{"compound": "B3 MgTe", "experiment": "band gap 3.4 eV (zincblende, direct, low temperature)", "method": "HSE", "calculated maximum gap around the Fermi energy [eV]": 3.299, "calculated energy gap between occupied and unoccupied states [eV]": 3.299}